First-principles data

When SiH3Cl adsorbed on amorphous SiO2 film surface with an areal OH density of 4.1/nm² (cell footprint 1.45 nm²) is calculated with transition-state theory on HSE06-D3(BJ)//r²SCAN+rVV10 (remark: not checked against measurements; one patch of a glass that a learned potential made; the slab has a lower form), the Arrhenius Ea for molecular desorption at 250 °C is 0.53 eV, the base-10 logarithm of the rate constant for desorption of the intact molecule in s⁻¹ at 150 °C is 8.9, the base-10 logarithm of the rate constant for desorption of the intact molecule in s⁻¹ at 250 °C is 10.1, the base-10 logarithm of the rate constant for desorption of the intact molecule in s⁻¹ at 350 °C is 10.9 and the base-10 logarithm of the rate constant for desorption of the intact molecule in s⁻¹ at 450 °C is 11.5. We ran transition-state theory on rev-vdW-DF2//r²SCAN+rVV10 on bis(ethylcyclopentadienyl)ruthenium adsorbed on a full inhibitor layer of CF3COOH (bound by CF3COOH → C2O2F3* + ½ H2; 6.1 per nm²) on bare (111) face of copper (cell footprint 1.48 nm²) (remark: not checked against measurements; the adsorbed precursor is ionized, so this holds only at about one per cell; with estimated vibrations) and found that its Arrhenius Ea for molecular desorption at 250 °C is 0.76 eV, its base-10 logarithm of the rate constant for desorption of the intact molecule in s⁻¹ at 150 °C is 9.2, its base-10 logarithm of the rate constant for desorption of the intact molecule in s⁻¹ at 250 °C is 10.9 and its base-10 logarithm of the rate constant for desorption of the intact molecule in s⁻¹ at 350 °C is 12.1. When tetrakis(tert-butoxo)hafnium adsorbed on amorphous Al2O3 film surface with an areal OH density of 7.2/nm² (cell footprint 2.22 nm²) is calculated with transition-state theory on rev-vdW-DF2//r²SCAN+rVV10 (remark: not checked against measurements; includes a surface proton's move; one patch of a glass that a learned potential made; the slab has a lower form), the Arrhenius Ea for molecular desorption at 250 °C is 1.62 eV, the base-10 logarithm of the rate constant for desorption of the intact molecule in s⁻¹ at 150 °C is 5.6, the base-10 logarithm of the rate constant for desorption of the intact molecule in s⁻¹ at 250 °C is 9.3 and the base-10 logarithm of the rate constant for desorption of the intact molecule in s⁻¹ at 350 °C is 11.8. We ran transition-state theory on rev-vdW-DF2//r²SCAN+rVV10 on butanethiol adsorbed on O-terminated TiN(111) with 1 ML O on the sites of the next N layer and H on 1/3 of the O atoms (cell footprint 0.93 nm²) (remark: not checked against measurements) and found that its Arrhenius Ea for molecular desorption at 250 °C is 0.68 eV, its base-10 logarithm of the rate constant for desorption of the intact molecule in s⁻¹ at 150 °C is 9.5, its base-10 logarithm of the rate constant for desorption of the intact molecule in s⁻¹ at 250 °C is 11.1, its base-10 logarithm of the rate constant for desorption of the intact molecule in s⁻¹ at 350 °C is 12.1 and its base-10 logarithm of the rate constant for desorption of the intact molecule in s⁻¹ at 450 °C is 12.8. We ran transition-state theory on optB88-vdW//r²SCAN+rVV10 on triisobutylaluminium adsorbed on bare (110) face of tungsten (cell footprint 1.48 nm²) (remark: not checked against measurements) and found that its Arrhenius Ea for molecular desorption at 250 °C is 2.60 eV, its base-10 logarithm of the rate constant for desorption of the intact molecule in s⁻¹ at 150 °C is -9.8, its base-10 logarithm of the rate constant for desorption of the intact molecule in s⁻¹ at 250 °C is -3.8, its base-10 logarithm of the rate constant for desorption of the intact molecule in s⁻¹ at 350 °C is 0.2 and its base-10 logarithm of the rate constant for desorption of the intact molecule in s⁻¹ at 450 °C is 3.0. When bis(cyclopentadienyl)dimethylhafnium adsorbed on a full inhibitor layer of bis(dimethylamino)dimethylsilane (bound by SiMe2(NMe2)2 + H* → SiC4H12N* + C2H7N; 1.7 per nm²) on amorphous HfO2 with 6.7 OH per nm² (1.19 nm² cell) is calculated with transition-state theory on HSE06-D3(BJ)//r²SCAN+rVV10 (remark: not checked against measurements; one patch of a glass that a learned potential made; with estimated vibrations), the Arrhenius Ea for molecular desorption at 250 °C is 0.63 eV, the base-10 logarithm of the rate constant for desorption of the intact molecule in s⁻¹ at 150 °C is 10.3, the base-10 logarithm of the rate constant for desorption of the intact molecule in s⁻¹ at 250 °C is 11.8 and the base-10 logarithm of the rate constant for desorption of the intact molecule in s⁻¹ at 350 °C is 12.7. When MoO2Cl2 adsorbed on bare (0001) face of cobalt (cell footprint 0.84 nm²) is calculated with transition-state theory on r²SCAN+rVV10, the Arrhenius Ea for molecular desorption at 250 °C is 2.67 eV, the log10 of the desorption prefactor of the molecularly adsorbed species in s⁻¹ at 250 °C is 17.6, the base-10 logarithm of the rate constant for desorption of the intact molecule in s⁻¹ at 150 °C is -14.2, the base-10 logarithm of the rate constant for desorption of the intact molecule in s⁻¹ at 250 °C is -8.1, the base-10 logarithm of the rate constant for desorption of the intact molecule in s⁻¹ at 350 °C is -4.0 and the base-10 logarithm of the rate constant for desorption of the intact molecule in s⁻¹ at 450 °C is -1.1. We ran transition-state theory on HSE06-D3(BJ)//r²SCAN+rVV10 on tetrakis(ethylmethylamido)hafnium adsorbed on β-Si3N4(0001) surface with OH and NH densities of 6.0 and 6.0 nm⁻², respectively (cell footprint 1.50 nm²) (remark: not checked against measurements; the slab has a lower form) and found that its Arrhenius Ea for molecular desorption at 250 °C is 1.11 eV, its base-10 logarithm of the rate constant for desorption of the intact molecule in s⁻¹ at 150 °C is 7.1, its base-10 logarithm of the rate constant for desorption of the intact molecule in s⁻¹ at 250 °C is 9.6, its base-10 logarithm of the rate constant for desorption of the intact molecule in s⁻¹ at 350 °C is 11.3 and its base-10 logarithm of the rate constant for desorption of the intact molecule in s⁻¹ at 450 °C is 12.5. We ran transition-state theory on rev-vdW-DF2//r²SCAN+rVV10 on MoOF4 adsorbed on a full inhibitor layer of butanethiol (bound by BuSH → C4H9S* + ½ H2; 5.9 per nm²), less one molecule per cell, on bare (110) face of molybdenum (cell footprint 1.54 nm²) (remark: not checked against measurements; it binds more strongly between the inhibitors; the adsorbed precursor is ionized, so this holds only at about one per cell; with estimated vibrations) and found that its Arrhenius Ea for molecular desorption at 400 °C is 1.08 eV, its base-10 logarithm of the rate constant for desorption of the intact molecule in s⁻¹ at 250 °C is 5.5, its base-10 logarithm of the rate constant for desorption of the intact molecule in s⁻¹ at 400 °C is 7.8 and its base-10 logarithm of the rate constant for desorption of the intact molecule in s⁻¹ at 550 °C is 9.3. We ran transition-state theory on rev-vdW-DF2//r²SCAN+rVV10 on bis(ethylcyclopentadienyl)ruthenium adsorbed on a full inhibitor layer of ethanol (bound by EtOH + OH* → C2H5O* + H2O; 4.7 per nm²), less one molecule per cell, on amorphous Ta2O5 film surface with an areal OH density of 4.7/nm² (cell footprint 1.27 nm²) (remark: not checked against measurements; one patch of a glass that a learned potential made; the slab has a lower form; with estimated vibrations) and found that its Arrhenius Ea for molecular desorption at 250 °C is 0.60 eV, its base-10 logarithm of the rate constant for desorption of the intact molecule in s⁻¹ at 150 °C is 11.1 and its base-10 logarithm of the rate constant for desorption of the intact molecule in s⁻¹ at 250 °C is 12.5. When bis(cyclopentadienyl)ruthenium adsorbed on wurtzite CoO(0001) with 5.7 bridging OH per nm² (a model of cobalt's native oxide) (1.40 nm² cell) is calculated with transition-state theory on HSE06-D3(BJ)//r²SCAN+rVV10 (remark: not checked against measurements), the Arrhenius Ea for molecular desorption at 250 °C is 0.67 eV, the base-10 logarithm of the rate constant for desorption of the intact molecule in s⁻¹ at 150 °C is 8.3, the base-10 logarithm of the rate constant for desorption of the intact molecule in s⁻¹ at 250 °C is 9.8, the base-10 logarithm of the rate constant for desorption of the intact molecule in s⁻¹ at 350 °C is 10.9 and the base-10 logarithm of the rate constant for desorption of the intact molecule in s⁻¹ at 450 °C is 11.6. When tetrakis(dimethylamido)hafnium adsorbed on a full inhibitor layer of diethyl sulfide (bound by Et2S → C2H5S* + C2H5*; 2.5 per nm²), less one molecule per cell, on bare (0001) face of ruthenium (cell footprint 1.57 nm²) is calculated with transition-state theory on r²SCAN+rVV10 (remark: not checked against measurements; with estimated vibrations), the Arrhenius Ea for molecular desorption at 250 °C is 1.15 eV, the log10 of the desorption prefactor of the molecularly adsorbed species in s⁻¹ at 250 °C is 19.1, the base-10 logarithm of the rate constant for desorption of the intact molecule in s⁻¹ at 150 °C is 5.3, the base-10 logarithm of the rate constant for desorption of the intact molecule in s⁻¹ at 250 °C is 8.0 and the base-10 logarithm of the rate constant for desorption of the intact molecule in s⁻¹ at 350 °C is 9.8. We ran transition-state theory on optB88-vdW//r²SCAN+rVV10 on tetrakis(dimethylamido)hafnium adsorbed on a full inhibitor layer of butylphosphonic acid (bound by BuPO3H2 + OH* → PC4H10O3* + H2O; 4.5 per nm²), less one molecule per cell, on hydroxylated m-ZrO2(-111) with 4.5 bridging OH/nm² (cell footprint 1.33 nm²) (remark: not checked against measurements; the reference layer relaxed to a lower form; with estimated vibrations) and found that its Arrhenius Ea for molecular desorption at 250 °C is 1.04 eV, its base-10 logarithm of the rate constant for desorption of the intact molecule in s⁻¹ at 150 °C is 6.7, its base-10 logarithm of the rate constant for desorption of the intact molecule in s⁻¹ at 250 °C is 9.1 and its base-10 logarithm of the rate constant for desorption of the intact molecule in s⁻¹ at 350 °C is 10.7. We ran transition-state theory on rev-vdW-DF2//r²SCAN+rVV10 on Mo(CO)6 adsorbed on bare C54-phase TiSi2(001) (cell footprint 1.57 nm²) (remark: not checked against measurements; includes a rearrangement of the surface; the adsorbed molecule has a nearly broken bond; the slab has a lower form) and found that its Arrhenius Ea for molecular desorption at 250 °C is 2.84 eV, its base-10 logarithm of the rate constant for desorption of the intact molecule in s⁻¹ at 150 °C is -13.6, its base-10 logarithm of the rate constant for desorption of the intact molecule in s⁻¹ at 250 °C is -7.1, its base-10 logarithm of the rate constant for desorption of the intact molecule in s⁻¹ at 350 °C is -2.8 and its base-10 logarithm of the rate constant for desorption of the intact molecule in s⁻¹ at 450 °C is 0.4. We ran transition-state theory on r²SCAN+rVV10 on bis(dimethylamino)dimethylsilane adsorbed on NH2/NH3-terminated AlN(0001), with NH2 on 3/4 and NH3 on 1/4 of the topmost Al atoms (cell footprint 1.00 nm²) (remark: not checked against measurements; the polar slab has an unscreened field) and found that its Arrhenius Ea for molecular desorption at 250 °C is 0.50 eV, its log10 of the desorption prefactor of the molecularly adsorbed species in s⁻¹ at 250 °C is 17.7, its base-10 logarithm of the rate constant for desorption of the intact molecule in s⁻¹ at 150 °C is 11.7 and its base-10 logarithm of the rate constant for desorption of the intact molecule in s⁻¹ at 250 °C is 12.9. When butylphosphonic acid adsorbed on amorphous MoO3, OH coverage 4.1 nm⁻² (native MoOx model) (cell footprint 1.46 nm²) is calculated with transition-state theory on optB88-vdW//r²SCAN+rVV10 (remark: not checked against measurements; one patch of a glass that a learned potential made), the Arrhenius Ea for molecular desorption at 250 °C is 1.81 eV, the base-10 logarithm of the rate constant for desorption of the intact molecule in s⁻¹ at 150 °C is -1.4, the base-10 logarithm of the rate constant for desorption of the intact molecule in s⁻¹ at 250 °C is 2.7, the base-10 logarithm of the rate constant for desorption of the intact molecule in s⁻¹ at 350 °C is 5.5 and the base-10 logarithm of the rate constant for desorption of the intact molecule in s⁻¹ at 450 °C is 7.5.